Simulation summary

As dangling bond (backed by one As, one Ga and one In) with added OH near the interface of Al2O3 on As-terminated In0.5Ga0.5As(001), bottom As-terminated (001) In0.5Ga0.5As/Al2O3 interface #2, site 1.3 Å into In0.5Ga0.5As by HISS (remark: one site in one model; the site was built around H, so may be tight; a lower structure may be missing; the passivant also bonds to other atoms; not checked against measurements) => binding energy (positive if bound) relative to a free OH radical (charge 0 before and after) 3.25 eV